{"compound": "titanium vanadium carbide (Ti5VC6)", "space_group": "C2/m, No. 12", "method": "r²SCAN", "remark": "doubtful: it includes the strain energy of another functional's geometry", "formation energy [eV/atom]": -0.96}
{"compound": "vanadium iridium oxide (VIrO4)", "space_group": "Cmmm, No. 65", "method": "LDA", "formation energy [eV/atom]": -1.95}
{"compound": "RuPtGeSi", "space_group": "P21, No. 4", "method": "PET-OMAD-S (machine-learned potential)", "formation energy [eV/atom]": -0.49}
{"compound": "La3ScGe3", "space_group": "P-6m2", "method": "PBE", "formation energy [eV/atom]": -0.72}
{"compound": "ordered Ta0.5Nb0.5C", "space_group": "P-6m2, No. 187", "method": "PBEsol", "formation energy [eV/atom]": -0.44}
{"compound": "spinel Y2MgS4", "space_group": "Fd-3m", "method": "rev-vdW-DF2", "formation energy [eV/atom]": -2.07}
{"compound": "hafnium titanium nitride (Hf2TiN2)", "space_group": "P2/m, No. 10", "method": "PBEsol", "formation energy [eV/atom]": -1.58}
{"compound": "scheelite hafnium germanate", "method": "SevenNet-l3i5 (machine-learned potential)", "formation energy [eV/atom]": -2.60}